At the r2SCAN + T-matrix and Boltzmann transport level, Zn on Si's site in 3C-SiC (F-43m) (charge -2, no free-carrier scattering, 1e20 defects/cm³) (remark: this method missed its lab check on dopants that give free carriers) shows a mean phonon-defect scattering rate τ⁻¹ at 2 THz from the mass perturbation V_M alone of 0.13 ns⁻¹, a mean phonon-defect scattering rate τ⁻¹ at 3 THz from the mass perturbation V_M alone of 0.81 ns⁻¹, a mean phonon-defect scattering rate τ⁻¹ at 4 THz from the mass perturbation V_M alone of 3.6 ns⁻¹, a mean phonon-defect scattering rate τ⁻¹ at 6 THz from the mass perturbation V_M alone of 56 ns⁻¹, a mean phonon-defect scattering rate τ⁻¹ at 8 THz from the mass perturbation V_M alone of 120 ns⁻¹ and a mean phonon-defect scattering rate τ⁻¹ at 12 THz from the mass perturbation V_M alone of 47 ns⁻¹. At the HSE06 (partly with r2SCAN force constants) + T-matrix and Boltzmann transport level, P_O in β-gallium sesquioxide (C2/m, No. 12) (three-coordinate oxygen site (two Ga_tet neighbors), defect charge -1, P relaxed off-center, electron–phonon scattering not included, 1 × 10²⁰ defects per cm³) (remark: the same calculation in r2SCAN missed its lab check on dopants that give free carriers; the longest shear waves are probably too slow) shows a mean phonon-defect scattering rate τ⁻¹ at 1 THz from the mass perturbation V_M alone of 0.0034 ns⁻¹. At the r2SCAN + T-matrix and Boltzmann transport level, W_In in rhombohedral IGZO (R3m, No. 160) (ordered approximant, net defect charge +3 e, 1×10²⁶ defects/m³, e-ph scattering omitted) (remark: this method missed its lab check on dopants that give free carriers; the change in the bonds probably reaches beyond the atoms calculated; the real, disordered material conducts heat much less well) shows a mean phonon-defect scattering rate τ⁻¹ at 0.5 THz from the mass perturbation V_M alone of 0.0057 ns⁻¹, a mean phonon-defect scattering rate τ⁻¹ at 1 THz from the mass perturbation V_M alone of 0.098 ns⁻¹, a mean phonon-defect scattering rate τ⁻¹ at 1.5 THz from the mass perturbation V_M alone of 0.68 ns⁻¹, a mean phonon-defect scattering rate τ⁻¹ at 2 THz from the mass perturbation V_M alone of 5.7 ns⁻¹, a mean phonon-defect scattering rate τ⁻¹ at 3 THz from the mass perturbation V_M alone of 15 ns⁻¹ and a mean phonon-defect scattering rate τ⁻¹ at 4 THz from the mass perturbation V_M alone of 27 ns⁻¹.